DFT results

optB88-vdW//r2SCAN+rVV10 run on methylated amorphous SiO₂ with 2.8 Si-CH₃/nm² and 1.4 OH/nm² (model of SiOCH), PH3 adsorbed, 1.45 nm² cell (remark: not checked against measurements; one patch of a glass that a learned potential made; the slab may have a lower form) finished: molecular ΔE_ads (negative for binding) = -0.50 eV